DFT results

Crystal  Space group  Case  Method  Remark  Largest shift of a host atom [Å]
SnSi2Ge3  Cm  neutral H_i, 36-atom cell  DFT (PBEsol)  -  0.550
PtNiTe2  R3m  neutral Te_i, 28-atom cell  PBE+D3(BJ)  -  2.264
Ba2SnTiO6  Amm2  neutral Ti_i, 30-atom cell  DFT (PBE)  -  1.939
pyrite-type PtP2  Pa-3  neutral Li interstitial, 24-atom cell  DFT (PBEsol)  -  0.306
GeSiO4  I-4  neutral Cu interstitial, under -2% of biaxial strain in the (001) plane, 30-atom cell  DFT (PBEsol)  -  0.154
SrAl2Si2  P-3m1  neutral N_i, 45-atom cell  DFT (PBE)  -  0.293
delta-MoN  P63mc  neutral O_i, 32-atom cell  DFT (PBE)  -  0.344
KPb2  Fd-3m  neutral Pb_i, 24-atom cell  DFT (PBE)  -  1.378
cubic CaF2  -  neutral O_i, 24-atom cell  DFT (PBE)  -  1.693
NbTiS4  P-6m2  neutral V_Ti, 24-atom cell  r2SCAN+D3(BJ)  doubtful: the cells may differ in a second way, such as a distortion that only some of them made, so their differences needn't come from the stated change  0.447
GeSi2N4  Pm  neutral Ge_i, 42-atom cell  DFT (PBEsol)  -  0.326
thenardite (Na2SO4)  -  neutral Na_i, 42-atom cell  r2SCAN meta-GGA  -  0.446
ordered W0.5Mo0.5Se2  P-6m2  neutral O_i, 24-atom cell  PBE+D3(BJ)  -  0.361
ordered W0.75Mo0.25SSe  P1  neutral Se_i, 24-atom cell  PBE+D3(BJ)  -  1.784
sellaite (MgF2)  -  neutral H_i, 24-atom cell  DFT (PBEsol)  -  0.180
HfZr2SnS8  C2/m  neutral S_i, 24-atom cell  DFT (PBE)  -  1.134
PbFCl-type CaFBr  P4/nmm  neutral O interstitial, 24-atom cell  DFT (PBEsol)  -  0.559
Fe  I4/mmm  neutral O_i, 32-atom cell  DFT (PBE)  -  0.154
BaSrPI  R3m  neutral I_i, 28-atom cell  DFT (PBEsol)  -  3.772
SnS2  Fd-3m  neutral Cu_i, 24-atom cell  DFT (PBEsol)  -  0.045
Ga3Al3N5P  P3m1  neutral Al interstitial, 36-atom cell  r2SCAN meta-GGA  -  1.066
theta-TaN  P-6m2  neutral N_i, 36-atom cell  DFT (PBEsol)  -  0.629
TaNbO5  Pmm2  neutral H interstitial, 28-atom cell  DFT (PBE)  -  0.095
GeSi4C  Imm2  neutral V_Si (site 4 of 4), 30-atom cell  DFT-LDA  -  0.559
HfZrTiGeO8  I-4  neutral Li interstitial, 24-atom cell  DFT (PBEsol)  -  0.198
β-Si3N4  -  neutral Si_i, 28-atom cell  DFT (PBEsol)  -  0.271
PtAu  R-3m  neutral Au_i, 32-atom cell  r2SCAN meta-GGA  -  0.569
ordered W0.5Mo0.5STe  P-6m2  neutral H_i, 24-atom cell  rev-vdW-DF2  -  0.044
Ca3GeO  Imma  neutral V_Ca (11-fold site), 30-atom cell  r2SCAN meta-GGA  -  0.407
LaY2LuO6  P3m1  neutral Lu_i, 30-atom cell  DFT (PBEsol)  -  0.362
HfTi4N5  R-3m  neutral H interstitial, 40-atom cell  r2SCAN meta-GGA  -  0.155
GaAl4P5  Imm2  neutral Ga interstitial, 30-atom cell  DFT (PBEsol)  -  0.221